Computed values

At the r2SCAN meta-GGA level, Ca2NiRhN2 (Pmmm) shows a r2SCAN square-wire resistivity ρ (w = 8 nm, T = 300 K) of 6.4 μΩ cm. At the r2SCAN meta-GGA level, Mg5Sb2Te2 (P-3m1) shows a hole effective mass in the heaviest direction of 1.16 m₀, a valence-band DOS effective mass of 0.72 m₀, a separation ΔE between the top valence band and the next lower band at the hole band edge of 0.09 eV and a smallest energy separation to the next band among states near the valence band maximum of 0.00 eV. According to PBEsol with the coupling to phonons, LaY (Fd-3m) has a γ of 15.89 mJ/(mol K²). According to r2SCAN meta-GGA, UBe16C9 (R-3m) has a ρ of 4.29 g/cm³, an energy above the convex hull of competing phases of 19 meV atom⁻¹, an atomization energy per atom of 5.45 eV per atom and a DOS at EF of 0.04 per eV per atom. At the r2SCAN meta-GGA level, LuInF6 (Fm-3m) shows a static dielectric constant of 5.6. At the r2SCAN meta-GGA level, YbPd3B (Pm-3m) shows a largest atomic magnetic moment of 0.36 Bohr magnetons, a Js of 0.00 T, a Fermi-level spin polarization magnitude of 0.0 % and an energy change from FM to the most stable non-FM ordering of -19 meV per magnetic atom. According to HSE06 hybrid DFT, BeSiP2 (Pna21) has a calculated direct band gap of 2.08 eV. At the r²SCAN+rVV10 level, Sr3TiBi5 (P63/mcm) shows a heat of formation of -0.71 eV per atom. At the r²SCAN+rVV10 level, Rb2MgSnCl6 (P21) shows a volume per atom of 28.3 A^3/atom. At the r2SCAN meta-GGA level, Li8B18O (C2/m) shows a magnetic moment of 0.00 μB per atom. According to HSE06 hybrid DFT, MgTi5As2O16 (Cmmm) has a calculated direct band gap of 3.29 eV. According to r2SCAN meta-GGA, Sr2BiNbO6 (P21/c) has a hole effective mass in the heaviest direction of 0.76 m₀, a separation ΔE between the top valence band and the next lower band at the hole band edge of 0.00 eV, a smallest splitting between the lowest and next conduction bands near the conduction band minimum of 0.15 eV, a smallest energy separation to the next band among states near the valence band maximum of 0.00 eV, an absolute CBM offset between spin channels of 0.00 eV and a splitting between the spin-up and spin-down valence band maxima of 0.00 eV. According to r2SCAN meta-GGA, Cs2Cd6As5 (R-3m) has a ρ of 5.73 g/cm³, an atomization energy per atom of 2.05 eV per atom and a DOS at EF of 0.339 per eV per atom. At the r²SCAN+D4 level, NiAs-type zirconium monotelluride shows a calculated energy band gap of 0.00 eV. According to r2SCAN meta-GGA, NaAlO2 (Fd-3m) (gap: own, wavelength: 800, thickness: 500) has a calculated energy of the absorption threshold above the fundamental gap of 1.44 eV, a calculated Kane energy at the minimum direct band gap of 0.00 eV, a polarization anisotropy of the absorption onset of 0.00 eV, an absorption coefficient at 800 nm of 0.00 per μm, a photovoltaic efficiency limit for an absorber thickness of 500 nm of 1.7 % and a n(800 nm) of 1.60. Measurements on NaAlO2 (Pna21) find a refractive index of 1.566 (at 589 nm). At the r2SCAN meta-GGA level, NaZn4As3 (R-3m) shows a static dielectric constant of 34.2.